First-principles data

Ba1 Nb4 O6 (P4/mmm, no. 123) was studied in r2SCAN, where its mean Bader basin volume V_Bader of Ba equals 22.0 Å3, its mean Bader basin volume V_Bader of Nb equals 12.5 Å3 and its mean Bader basin volume V_Bader of O equals 12.1 Å3.
Ag2 Ga7 (P-31m, no. 162) was studied in r2SCAN, where its mean Bader basin volume V_Bader of Ag equals 18.6 Å3 and its mean Bader basin volume V_Bader of Ga equals 17.1 Å3.
Cl6 O1 Yb4 (P63mc, no. 186) was studied in r2SCAN, where its mean Bader basin volume V_Bader of Yb equals 16.0 Å3, its mean Bader basin volume V_Bader of O equals 13.8 Å3 and its mean Bader basin volume V_Bader of Cl equals 27.2 Å3.
Within r2SCAN, Bi1 O6 Rh1 Sb1 (P-31c, no. 163) is found to have a mean Bader basin volume V_Bader of Bi of 17.6 Å3, a mean Bader basin volume V_Bader of Rh of 11.0 Å3, a mean Bader basin volume V_Bader of Sb of 9.2 Å3 and a mean Bader basin volume V_Bader of O of 13.3 Å3.
Ru6 Si5 Zn1 (Immm, no. 71) was studied in r2SCAN, where its mean Bader basin volume V_Bader of Ru equals 15.3 Å3, its mean Bader basin volume V_Bader of Zn equals 9.5 Å3 and its mean Bader basin volume V_Bader of Si equals 9.7 Å3.
Within r2SCAN, olivine-type NaHoGeO4 is found to have a mean Bader basin volume V_Bader of Na of 8.3 Å3, a mean Bader basin volume V_Bader of Ho of 13.6 Å3, a mean Bader basin volume V_Bader of Ge of 8.0 Å3 and a mean Bader basin volume V_Bader of O of 16.4 Å3.
Within r2SCAN, Na2 Nb1 Se4 Ta1 (P-6m2, no. 187) is found to have a mean Bader basin volume V_Bader of Na of 9.1 Å3, a mean Bader basin volume V_Bader of Ta of 15.2 Å3, a mean Bader basin volume V_Bader of Nb of 15.0 Å3 and a mean Bader basin volume V_Bader of Se of 28.5 Å3.
Ce1 Co1 Li2 O4 (I-42m, no. 121) was studied in r2SCAN+U, where its mean Bader basin volume V_Bader of Li equals 2.9 Å3, its mean Bader basin volume V_Bader of Ce equals 16.1 Å3, its mean Bader basin volume V_Bader of Co equals 10.0 Å3 and its mean Bader basin volume V_Bader of O equals 13.9 Å3.